First-principles data

Compound & Symmetry & System & Theory & Remark & Result \\
\hline
SnGe3Si2N8 & Imm2, No. 44 & under biaxial strain of +1% in the (001) plane & GGA-PBEsol & - & E_strain 2.005 meV per atom; direction-averaged in-plane stress σip (positive for tension) 3.622 GPa \\
Li2NiMn3O8 & R-3m & +0.5% biaxial strain in the (0001) plane & LDA+U & not the ground state; doubtful: it includes the strain energy of another functional's geometry & E_strain 2.998 meV per atom \\
In3GaAl2N6 & P3m1, No. 156 & (11-20) plane strained biaxially by +2.4%, remaining dimensions unchanged & PET-OMat-S (machine-learned potential) & - & E_strain 16.29 meV per atom; direction-averaged in-plane stress σip (positive for tension) 7.673 GPa \\
CsKY2Cd2N4 & I-42m & -1.6% biaxial strain in the (001) plane & PET-MAD-S 1.6 (machine-learned potential) & - & E_strain 5.823 meV per atom; direction-averaged in-plane stress σip (positive for tension) -2.491 GPa \\
Cd2SSe & P-4m2, No. 115 & under biaxial strain of +1.5% in the (001) plane & Stillinger-Weber (force field) & - & E_strain 3.762 meV per atom; direction-averaged in-plane stress σip (positive for tension) 1.500 GPa \\
Al4As3Sb & Cm, No. 8 & under biaxial strain of +3% in the (010) plane & GFN1-xTB (tight binding) & - & E_strain 14.79 meV per atom; direction-averaged in-plane stress σip (positive for tension) 3.402 GPa \\
Ti3SnO8 & C2/m, No. 12 & under biaxial strain of -1.2% in the (001) plane & PET-OMat-S (machine-learned potential) & - & E_strain 3.080 meV per atom; direction-averaged in-plane stress σip (positive for tension) -3.720 GPa \\
Sc2GaAlN4 & P3m1 & +0.8% biaxial strain in the (0001) plane & GGA-PBEsol & - & E_strain 1.137 meV per atom; direction-averaged in-plane stress σip (positive for tension) 1.882 GPa \\
GaAlAs2 & P3m1 & -2.4% biaxial strain in the (0001) plane, other dimensions held & PET-OMat-S (machine-learned potential) & - & E_strain 14.48 meV per atom; direction-averaged in-plane stress σip (positive for tension) -4.328 GPa \\
ZrN & P6_3/mmc, No. 194 & +0.5% [0001] uniaxial strain & SevenNet-l3i5 (machine-learned potential) & - & E_strain 0.366 meV per atom; uniaxial tensile stress (negative in compression) 1.921 GPa \\
YSc2N3 & I4/mmm, No. 139 & under biaxial strain of +2.4% in the (001) plane & GGA-PBEsol & - & E_strain 16.96 meV per atom; direction-averaged in-plane stress σip (positive for tension) 8.853 GPa \\
BaSr2Sn3O9 & P4/mmm & +2.4% uniaxial strain along [110], other dimensions held & GGA-PBEsol & - & E_strain 6.101 meV per atom; uniaxial tensile stress (negative in compression) 6.214 GPa \\
GeSb2SeTe3 & - & nanosheet, +1.2% in-plane uniaxial strain perpendicular to the shortest lattice vector & GGA-PBEsol & - & E_strain 0.806 meV per atom; 2D uniaxial stress σ (positive in tension) 0.995 N/m \\
Mo2S3Se & - & nanosheet, +1% in-plane biaxial strain & GGA-PBEsol & - & E_strain 2.672 meV per atom; mean in-plane stress (σxx + σyy)/2 (negative in compression) 1.597 N/m \\
HfZrTiGeO8 & I-4, No. 82 & uniaxial strain ∥ [001]: +1.5%, transverse dimensions constant & GGA-PBEsol & - & E_strain 2.117 meV per atom; uniaxial tensile stress (negative in compression) 4.700 GPa \\
GeSiO4 & I41md & +2.25% uniaxial strain along [001], other dimensions held & GGA-PBEsol & doubtful & E_strain 7.685 meV per atom \\